Relaxed structures from a DFT study of HCO adsorbed on Ru(10-15) precovered with 2.2 tmm per nm²

They can include metastable forms and reference structures, such as a clean host or a free molecule. Learned potentials proposed many of the starting structures, and made any amorphous part.

A slab (C13H19ORu80), relaxed in rev-vdW-DF2 with the first 40 atoms held:
113
Lattice="12.5651 0 0 -1.1695 10.7792 0 0 0 22.5" pbc="T T F"
Ru 6.883 0.747 6
Ru 6.591 3.442 6
Ru 6.299 6.136 6
Ru 6.006 8.831 6
Ru 0.308 0.034 6.134
Ru 0.016 2.728 6.134
Ru -0.276 5.423 6.134
Ru -0.569 8.118 6.134
Ru 4.544 1.856 6.804
Ru 4.252 4.551 6.804
Ru 3.96 7.246 6.804
Ru 3.667 9.941 6.804
Ru 10.535 1.143 6.937
Ru 10.242 3.838 6.937
Ru 9.95 6.533 6.937
Ru 9.657 9.227 6.937
Ru 2.498 0.271 7.607
Ru 2.205 2.966 7.607
Ru 1.913 5.661 7.607
Ru 1.621 8.355 7.607
Ru 8.196 2.252 7.741
Ru 7.903 4.947 7.741
Ru 7.611 7.642 7.741
Ru 7.318 10.337 7.741
Ru 0.159 1.381 8.411
Ru -0.134 4.075 8.411
Ru -0.426 6.77 8.411
Ru -0.718 9.465 8.411
Ru 6.149 0.667 8.544
Ru 5.857 3.362 8.544
Ru 5.564 6.057 8.544
Ru 5.272 8.752 8.544
Ru 10.385 2.49 9.214
Ru 10.092 5.185 9.214
Ru 9.8 7.88 9.214
Ru 9.508 10.574 9.214
Ru 3.81 1.777 9.348
Ru 3.518 4.471 9.348
Ru 3.225 7.166 9.348
Ru 2.933 9.861 9.348
Ru 8.339 0.909 9.991
Ru 8.047 3.587 10.013
Ru 7.762 6.297 10.009
Ru 7.453 8.999 10.016
Ru 1.762 0.189 10.111
Ru 1.475 2.887 10.126
Ru 1.179 5.581 10.127
Ru 0.887 8.278 10.123
Ru 5.991 2.017 10.807
Ru 5.705 4.708 10.779
Ru 5.402 7.408 10.784
Ru 5.128 10.104 10.796
Ru 11.994 1.3 10.937
Ru 11.684 3.99 10.945
Ru 11.392 6.684 10.944
Ru 11.095 9.399 10.94
Ru 3.925 0.433 11.62
Ru 3.635 3.127 11.613
Ru 3.338 5.816 11.614
Ru 3.049 8.527 11.617
Ru 9.316 5.098 11.722
Ru 9.068 7.81 11.69
Ru 9.638 2.444 11.772
Ru 8.769 10.457 11.766
Ru 1.295 4.228 12.324
Ru 1.019 6.97 12.319
Ru 0.681 9.594 12.332
Ru 1.613 1.563 12.367
Ru 6.973 6.175 12.436
Ru 7.555 0.814 12.515
Ru 7.235 3.54 12.469
Ru 6.679 8.834 12.511
Ru 11.874 2.634 13.121
Ru 11.368 8.059 13.128
Ru 10.982 10.732 13.134
Ru 4.994 4.646 13.239
Ru 11.605 5.355 13.155
C 9.623 1.039 13.305
Ru 5.207 1.94 13.344
Ru 4.694 7.311 13.316
Ru 4.368 10.059 13.265
H 8.653 0.913 14.019
O 10.685 1.157 14.172
C 2.159 1.873 14.472
C 7.142 8.34 14.602
H 9.159 5.663 14.706
H 7.96 7.617 14.717
C 3.597 1.959 14.809
H 1.637 2.789 14.805
C 10.182 5.309 14.849
H 3.633 4.112 14.911
H 1.703 1.008 14.982
C 4.304 3.223 14.961
H 7.433 9.315 15.021
H 2.693 10.611 15.015
C 4.403 0.789 15.066
C 5.843 7.836 15.08
C 4.731 8.763 15.124
H 10.258 4.292 15.246
C -0.043 5.649 15.152
C 11.216 6.253 15.174
C 11.004 7.702 15.194
H 6.363 5.742 15.32
H 0.838 6.289 15.261
C 5.526 6.446 15.253
H 5.072 9.817 15.266
H 9.983 8.011 15.453
H 0.063 4.65 15.589
H 3.861 8.514 15.741
H 5.04 3.288 15.773
H -0.806 8.264 15.76
H 5.138 0.85 15.876
H 4.675 6.2 15.895

A slab (C13H19ORu80), relaxed in rev-vdW-DF2 with the first 40 atoms held:
113
Lattice="12.5651 0 0 -1.1695 10.7792 0 0 0 22.5" pbc="T T F"
Ru 6.883 0.747 6
Ru 6.591 3.442 6
Ru 6.299 6.136 6
Ru 6.006 8.831 6
Ru 0.308 0.034 6.134
Ru 0.016 2.728 6.134
Ru -0.276 5.423 6.134
Ru -0.569 8.118 6.134
Ru 4.544 1.856 6.804
Ru 4.252 4.551 6.804
Ru 3.96 7.246 6.804
Ru 3.667 9.941 6.804
Ru 10.535 1.143 6.937
Ru 10.242 3.838 6.937
Ru 9.95 6.533 6.937
Ru 9.657 9.227 6.937
Ru 2.498 0.271 7.607
Ru 2.205 2.966 7.607
Ru 1.913 5.661 7.607
Ru 1.621 8.355 7.607
Ru 8.196 2.252 7.741
Ru 7.903 4.947 7.741
Ru 7.611 7.642 7.741
Ru 7.318 10.337 7.741
Ru 0.159 1.381 8.411
Ru -0.134 4.075 8.411
Ru -0.426 6.77 8.411
Ru -0.718 9.465 8.411
Ru 6.149 0.667 8.544
Ru 5.857 3.362 8.544
Ru 5.564 6.057 8.544
Ru 5.272 8.752 8.544
Ru 10.385 2.49 9.214
Ru 10.092 5.185 9.214
Ru 9.8 7.88 9.214
Ru 9.508 10.574 9.214
Ru 3.81 1.777 9.348
Ru 3.518 4.471 9.348
Ru 3.225 7.166 9.348
Ru 2.933 9.861 9.348
Ru 8.351 0.9 10.033
Ru 8.053 3.603 10.015
Ru 7.772 6.299 10.041
Ru 7.474 8.996 10.027
Ru 1.775 0.201 10.136
Ru 1.471 2.889 10.114
Ru 1.18 5.586 10.121
Ru 0.889 8.274 10.12
Ru 6.007 2.013 10.736
Ru 5.697 4.709 10.769
Ru 5.406 7.402 10.781
Ru 5.107 10.102 10.802
Ru 11.688 3.982 10.946
Ru 11.39 6.688 10.943
Ru 11.1 9.386 10.932
Ru 11.975 1.302 10.955
Ru 3.934 0.425 11.632
Ru 3.642 3.113 11.637
Ru 3.333 5.813 11.617
Ru 3.039 8.508 11.641
Ru 9.606 2.416 11.73
Ru 9.365 5.095 11.7
Ru 9.018 7.779 11.786
Ru 8.719 10.485 11.82
Ru 1.635 1.544 12.333
Ru 1.304 4.271 12.318
Ru 0.987 6.916 12.34
Ru 0.704 9.616 12.335
Ru 7.512 0.847 12.477
Ru 7.206 3.454 12.466
Ru 6.973 6.16 12.502
Ru 6.631 8.925 12.469
Ru 11.666 5.349 13.134
Ru 11.321 8.072 13.084
Ru 11.006 10.707 13.077
Ru 11.912 2.659 13.167
Ru 5.21 1.951 13.275
Ru 4.952 4.6 13.253
Ru 4.692 7.31 13.256
Ru 4.402 10.029 13.346
O 9.401 8.435 13.84
C 9.27 9.814 13.758
C 7.628 5.982 14.568
H 9.48 2.983 14.735
H 8.192 5.056 14.74
H 8.777 10.212 14.668
H 8.204 6.887 14.786
C 10.503 2.623 14.872
H 1.926 10.052 14.915
C 6.258 5.952 15.035
C 2.986 9.828 15.064
C 0.283 2.959 15.156
C 11.542 3.56 15.194
C 11.329 5.009 15.2
C 5.548 7.199 15.207
C 5.054 0.125 15.337
C 4.656 1.532 15.278
H 10.582 1.608 15.272
H 1.165 3.599 15.259
C 5.612 4.692 15.282
C 5.274 10.548 15.348
H 7.176 0.578 15.441
H 3.573 1.706 15.366
H 6.22 8.041 15.397
H 6.284 3.865 15.531
H 10.311 5.322 15.467
H 3.194 8.84 15.478
H 0.4 1.95 15.564
H -0.471 5.582 15.742
H 5.566 9.616 15.826
H 4.695 4.72 15.887
H 4.686 7.164 15.891
H 5.229 2.181 15.95

A slab (C13H19ORu80), relaxed in rev-vdW-DF2 with the first 40 atoms held:
113
Lattice="12.5651 0 0 -1.1695 10.7792 0 0 0 22.5" pbc="T T F"
Ru 6.883 0.747 6
Ru 6.591 3.442 6
Ru 6.299 6.136 6
Ru 6.006 8.831 6
Ru 0.308 0.034 6.134
Ru 0.016 2.728 6.134
Ru -0.276 5.423 6.134
Ru -0.569 8.118 6.134
Ru 4.544 1.856 6.804
Ru 4.252 4.551 6.804
Ru 3.96 7.246 6.804
Ru 3.667 9.941 6.804
Ru 10.535 1.143 6.937
Ru 10.242 3.838 6.937
Ru 9.95 6.533 6.937
Ru 9.657 9.227 6.937
Ru 2.498 0.271 7.607
Ru 2.205 2.966 7.607
Ru 1.913 5.661 7.607
Ru 1.621 8.355 7.607
Ru 8.196 2.252 7.741
Ru 7.903 4.947 7.741
Ru 7.611 7.642 7.741
Ru 7.318 10.337 7.741
Ru 0.159 1.381 8.411
Ru -0.134 4.075 8.411
Ru -0.426 6.77 8.411
Ru -0.718 9.465 8.411
Ru 6.149 0.667 8.544
Ru 5.857 3.362 8.544
Ru 5.564 6.057 8.544
Ru 5.272 8.752 8.544
Ru 10.385 2.49 9.214
Ru 10.092 5.185 9.214
Ru 9.8 7.88 9.214
Ru 9.508 10.574 9.214
Ru 3.81 1.777 9.348
Ru 3.518 4.471 9.348
Ru 3.225 7.166 9.348
Ru 2.933 9.861 9.348
Ru 8.349 0.893 10.019
Ru 8.055 3.603 10.011
Ru 7.765 6.305 10.031
Ru 7.47 8.996 10.017
Ru 1.766 0.19 10.14
Ru 1.469 2.887 10.126
Ru 1.175 5.586 10.12
Ru 0.88 8.273 10.112
Ru 6.001 2.011 10.782
Ru 5.692 4.717 10.786
Ru 5.414 7.412 10.779
Ru 5.116 10.101 10.795
Ru 11.97 1.3 10.947
Ru 11.689 3.982 10.943
Ru 11.395 6.691 10.931
Ru 11.105 9.384 10.922
Ru 3.933 0.435 11.607
Ru 3.632 3.121 11.614
Ru 3.338 5.826 11.615
Ru 3.043 8.522 11.619
Ru 9.611 2.412 11.722
Ru 9.369 5.1 11.693
Ru 9.002 7.782 11.8
Ru 8.714 10.483 11.835
Ru 1.631 1.561 12.326
Ru 1.313 4.281 12.32
Ru 0.982 6.91 12.336
Ru 7.259 3.481 12.436
Ru 0.727 9.645 12.405
Ru 7.535 0.822 12.47
Ru 6.969 6.155 12.498
Ru 6.638 8.905 12.472
Ru 11.667 5.355 13.129
Ru 11.288 8.056 13.071
Ru 10.957 10.704 13.077
Ru 5.286 1.96 13.237
Ru 11.911 2.66 13.164
Ru 5 4.615 13.327
Ru 4.671 7.376 13.252
Ru 4.327 10.017 13.341
C 9.237 9.783 13.763
O 9.371 8.402 13.852
C 1.3 10.112 14.48
C 7.46 5.721 14.591
H 2.018 0.307 14.746
H 9.466 2.987 14.718
H 8.286 5.01 14.716
H 8.749 10.183 14.675
C 2.736 10.115 14.826
C 10.487 2.625 14.859
C 4.677 0.563 14.971
H 4.041 1.484 14.955
H 7.743 6.716 14.967
H 2.912 7.972 15.017
H 0.775 9.32 15.036
C 6.168 5.211 15.077
C 5.04 6.12 15.105
C 3.482 8.91 15.079
C 0.265 2.954 15.162
C 11.525 3.561 15.187
C 11.319 5.01 15.194
H 5.366 7.183 15.237
H 10.56 1.608 15.256
H 6.71 3.123 15.332
H 1.147 3.591 15.272
C 5.871 3.823 15.272
H 10.302 5.33 15.459
H 0.369 1.951 15.587
H -0.482 5.577 15.744
H 4.176 5.865 15.728
H 5.435 0.587 15.764
H 5.025 3.573 15.919
H 4.227 8.939 15.881

A slab (C13H19ORu80), relaxed in rev-vdW-DF2 with the first 40 atoms held:
113
Lattice="12.5651 0 0 -1.1695 10.7792 0 0 0 22.5" pbc="T T F"
Ru 6.883 0.747 6
Ru 6.591 3.442 6
Ru 6.299 6.136 6
Ru 6.006 8.831 6
Ru 0.308 0.034 6.134
Ru 0.016 2.728 6.134
Ru -0.276 5.423 6.134
Ru -0.569 8.118 6.134
Ru 4.544 1.856 6.804
Ru 4.252 4.551 6.804
Ru 3.96 7.246 6.804
Ru 3.667 9.941 6.804
Ru 10.535 1.143 6.937
Ru 10.242 3.838 6.937
Ru 9.95 6.533 6.937
Ru 9.657 9.227 6.937
Ru 2.498 0.271 7.607
Ru 2.205 2.966 7.607
Ru 1.913 5.661 7.607
Ru 1.621 8.355 7.607
Ru 8.196 2.252 7.741
Ru 7.903 4.947 7.741
Ru 7.611 7.642 7.741
Ru 7.318 10.337 7.741
Ru 0.159 1.381 8.411
Ru -0.134 4.075 8.411
Ru -0.426 6.77 8.411
Ru -0.718 9.465 8.411
Ru 6.149 0.667 8.544
Ru 5.857 3.362 8.544
Ru 5.564 6.057 8.544
Ru 5.272 8.752 8.544
Ru 10.385 2.49 9.214
Ru 10.092 5.185 9.214
Ru 9.8 7.88 9.214
Ru 9.508 10.574 9.214
Ru 3.81 1.777 9.348
Ru 3.518 4.471 9.348
Ru 3.225 7.166 9.348
Ru 2.933 9.861 9.348
Ru 8.339 0.907 9.99
Ru 8.047 3.593 10.009
Ru 7.758 6.293 10.008
Ru 7.454 8.995 10.019
Ru 1.762 0.19 10.122
Ru 1.474 2.885 10.122
Ru 1.181 5.581 10.127
Ru 0.893 8.279 10.132
Ru 5.996 2.016 10.806
Ru 5.703 4.712 10.783
Ru 5.414 7.399 10.769
Ru 5.127 10.099 10.8
Ru 11.992 1.302 10.939
Ru 11.686 3.984 10.944
Ru 11.393 6.675 10.942
Ru 11.089 9.403 10.931
Ru 3.919 0.418 11.609
Ru 3.633 3.118 11.609
Ru 3.344 5.818 11.617
Ru 3.052 8.508 11.626
Ru 9.325 5.096 11.726
Ru 9.071 7.798 11.691
Ru 9.634 2.446 11.772
Ru 8.772 10.453 11.763
Ru 1.304 4.206 12.317
Ru 1.003 6.962 12.347
Ru 0.669 9.589 12.333
Ru 1.628 1.543 12.376
Ru 7.548 0.819 12.507
Ru 7.239 3.544 12.465
Ru 6.96 6.194 12.509
Ru 6.631 8.897 12.523
Ru 11.87 2.645 13.125
Ru 11.303 8.052 13.124
Ru 10.985 10.728 13.132
Ru 4.951 4.609 13.237
Ru 11.667 5.336 13.156
Ru 4.624 7.314 13.247
C 9.623 1.046 13.306
Ru 5.254 1.94 13.306
Ru 4.349 10.03 13.251
H 8.666 0.94 14.02
O 10.694 1.148 14.163
C 2.295 1.622 14.489
C 7.484 6.399 14.611
H 8.553 6.625 14.622
C 7.14 8.885 14.64
H 1.233 6.787 14.717
H 8.229 9.001 14.693
C 3.735 1.772 14.812
C 0.5 5.961 14.794
H 1.906 0.679 14.909
H 1.721 2.461 14.918
C 6.629 7.545 14.863
C 4.628 0.627 14.994
C 4.365 3.074 15.007
H 3.654 3.93 15.003
H 2.937 10.421 14.982
H 0.937 5.043 15.2
C 10.843 5.153 15.17
H 7.226 5.489 15.168
C 11.708 6.304 15.17
C 11.264 7.698 15.235
H 6.6 9.676 15.177
H 9.771 5.278 15.324
C 5.268 7.356 15.303
H 11.247 4.223 15.585
H 10.257 7.835 15.652
H -0.574 8.382 15.693
H 5.381 0.7 15.789
H 5.127 3.155 15.793
H 5.046 6.393 15.78
H 4.801 8.208 15.812

A slab (C13H19ORu80), relaxed in rev-vdW-DF2 with the first 40 atoms held:
113
Lattice="12.5651 0 0 -1.1695 10.7792 0 0 0 22.5" pbc="T T F"
Ru 6.883 0.747 6
Ru 6.591 3.442 6
Ru 6.299 6.136 6
Ru 6.006 8.831 6
Ru 0.308 0.034 6.134
Ru 0.016 2.728 6.134
Ru -0.276 5.423 6.134
Ru -0.569 8.118 6.134
Ru 4.544 1.856 6.804
Ru 4.252 4.551 6.804
Ru 3.96 7.246 6.804
Ru 3.667 9.941 6.804
Ru 10.535 1.143 6.937
Ru 10.242 3.838 6.937
Ru 9.95 6.533 6.937
Ru 9.657 9.227 6.937
Ru 2.498 0.271 7.607
Ru 2.205 2.966 7.607
Ru 1.913 5.661 7.607
Ru 1.621 8.355 7.607
Ru 8.196 2.252 7.741
Ru 7.903 4.947 7.741
Ru 7.611 7.642 7.741
Ru 7.318 10.337 7.741
Ru 0.159 1.381 8.411
Ru -0.134 4.075 8.411
Ru -0.426 6.77 8.411
Ru -0.718 9.465 8.411
Ru 6.149 0.667 8.544
Ru 5.857 3.362 8.544
Ru 5.564 6.057 8.544
Ru 5.272 8.752 8.544
Ru 10.385 2.49 9.214
Ru 10.092 5.185 9.214
Ru 9.8 7.88 9.214
Ru 9.508 10.574 9.214
Ru 3.81 1.777 9.348
Ru 3.518 4.471 9.348
Ru 3.225 7.166 9.348
Ru 2.933 9.861 9.348
Ru 8.351 0.904 10.014
Ru 8.055 3.596 10.025
Ru 7.763 6.297 10.017
Ru 7.469 8.99 10.018
Ru 1.77 0.188 10.119
Ru 1.481 2.891 10.137
Ru 1.18 5.579 10.121
Ru 0.891 8.28 10.122
Ru 6.007 2.016 10.756
Ru 5.708 4.705 10.769
Ru 5.41 7.402 10.771
Ru 5.118 10.095 10.776
Ru 11.982 1.312 10.946
Ru 11.669 4.006 10.923
Ru 11.393 6.68 10.941
Ru 11.095 9.378 10.937
Ru 3.93 0.417 11.634
Ru 3.638 3.124 11.639
Ru 3.044 8.508 11.624
Ru 9.63 2.394 11.726
Ru 9.332 5.101 11.719
Ru 3.332 5.808 11.651
Ru 9.068 7.804 11.701
Ru 8.77 10.494 11.705
Ru 1.613 1.537 12.327
Ru 1.308 4.212 12.339
Ru 1.017 6.959 12.316
Ru 0.671 9.605 12.336
Ru 7.541 0.845 12.455
Ru 7.263 3.506 12.491
Ru 6.944 6.188 12.455
Ru 6.713 8.884 12.502
Ru 11.356 8.042 13.126
Ru 11.021 10.752 13.128
Ru 5.218 1.895 13.246
Ru 11.908 2.583 13.151
Ru 11.606 5.349 13.168
Ru 4.417 10.048 13.239
Ru 5.01 4.618 13.312
Ru 4.671 7.324 13.255
C 7.361 8.815 14.579
H 9.165 5.724 14.713
H 7.884 7.873 14.787
H 7.978 9.697 14.786
C 11.814 1.783 14.938
H 7.436 3.667 14.871
C 6.553 4.334 14.932
C 10.176 5.339 14.86
C 5.985 8.867 15.021
O 11.912 0.519 15.123
C -0.04 5.666 15.16
C 11.221 6.268 15.191
C 11.011 7.715 15.192
C 5.328 10.14 15.168
H 7.182 0.208 15.287
C 5.266 2.23 15.333
C 5.31 3.69 15.304
H 10.226 4.32 15.254
C 4.129 4.502 15.334
H 6.806 5.318 15.331
H 0.84 6.308 15.264
C 5.256 7.646 15.281
H 3.171 3.987 15.439
H 9.994 8.035 15.453
H 0.08 4.658 15.566
H 4.323 1.812 15.719
H 5.863 6.826 15.674
H -0.791 8.298 15.724
H 6.141 1.779 15.811
H 4.164 5.502 15.761
H 4.315 7.78 15.836
H 11.606 2.377 15.863
H 4.471 10.17 15.856

A slab (C12H18Ru80), relaxed in rev-vdW-DF2 with the first 40 atoms held:
110
Lattice="12.5651 0 0 -1.1695 10.7792 0 0 0 22.5" pbc="T T F"
Ru 6.883 0.747 6
Ru 6.591 3.442 6
Ru 6.299 6.136 6
Ru 6.006 8.831 6
Ru 0.308 0.034 6.134
Ru 0.016 2.728 6.134
Ru -0.276 5.423 6.134
Ru -0.569 8.118 6.134
Ru 4.544 1.856 6.804
Ru 4.252 4.551 6.804
Ru 3.96 7.246 6.804
Ru 3.667 9.941 6.804
Ru 10.535 1.143 6.937
Ru 10.242 3.838 6.937
Ru 9.95 6.533 6.937
Ru 9.657 9.227 6.937
Ru 2.498 0.271 7.607
Ru 2.205 2.966 7.607
Ru 1.913 5.661 7.607
Ru 1.621 8.355 7.607
Ru 8.196 2.252 7.741
Ru 7.903 4.947 7.741
Ru 7.611 7.642 7.741
Ru 7.318 10.337 7.741
Ru 0.159 1.381 8.411
Ru -0.134 4.075 8.411
Ru -0.426 6.77 8.411
Ru -0.718 9.465 8.411
Ru 6.149 0.667 8.544
Ru 5.857 3.362 8.544
Ru 5.564 6.057 8.544
Ru 5.272 8.752 8.544
Ru 10.385 2.49 9.214
Ru 10.092 5.185 9.214
Ru 9.8 7.88 9.214
Ru 9.508 10.574 9.214
Ru 3.81 1.777 9.348
Ru 3.518 4.471 9.348
Ru 3.225 7.166 9.348
Ru 2.933 9.861 9.348
Ru 8.35 0.905 10.028
Ru 8.055 3.604 10.017
Ru 7.758 6.294 10.016
Ru 7.47 8.991 10.013
Ru 1.776 0.197 10.13
Ru 1.468 2.885 10.114
Ru 1.183 5.583 10.122
Ru 0.893 8.274 10.117
Ru 6.006 2.017 10.751
Ru 5.701 4.711 10.776
Ru 5.408 7.405 10.77
Ru 5.118 10.106 10.774
Ru 11.97 1.302 10.946
Ru 11.686 3.986 10.947
Ru 11.382 6.691 10.935
Ru 11.093 9.386 10.93
Ru 3.929 0.415 11.643
Ru 3.63 3.124 11.637
Ru 3.333 5.823 11.624
Ru 9.617 2.417 11.726
Ru 9.357 5.103 11.705
Ru 9.053 7.796 11.724
Ru 3.042 8.515 11.651
Ru 8.745 10.482 11.739
Ru 1.598 1.515 12.327
Ru 1.303 4.264 12.319
Ru 0.982 6.912 12.333
Ru 0.688 9.621 12.327
Ru 7.551 0.828 12.49
Ru 7.248 3.486 12.453
Ru 6.994 6.236 12.503
Ru 6.657 8.924 12.452
Ru 11.647 5.363 13.133
Ru 11.291 8.069 13.087
Ru 11.014 10.7 13.081
Ru 5.212 1.961 13.246
Ru 11.896 2.655 13.163
Ru 4.996 4.608 13.24
Ru 4.672 7.324 13.255
Ru 4.431 10.037 13.314
C 7.598 6.416 14.587
H 9.468 2.994 14.735
H 8.357 5.651 14.779
H 7.954 7.431 14.803
H 7.747 0.711 14.882
C 10.487 2.62 14.872
C 5.862 10.647 14.943
C 6.259 6.098 15.03
C 0.273 2.95 15.151
C 11.533 3.55 15.193
C 5.867 4.721 15.184
C 11.328 5.001 15.204
C 5.676 0.223 15.31
C 5.311 1.638 15.336
H 10.552 1.601 15.267
H 1.154 3.59 15.251
H 6.706 4.029 15.32
C 5.305 7.151 15.284
H 6.328 9.741 15.334
C 3.531 9.953 15.326
H 2.48 10.243 15.415
H 10.314 5.311 15.489
H 0.393 1.941 15.557
H 4.298 1.838 15.718
H -0.468 5.565 15.747
H 5.735 8.079 15.666
H 6.062 2.272 15.817
H 4.407 6.838 15.838
H 3.776 8.984 15.754
H 5.026 4.526 15.865
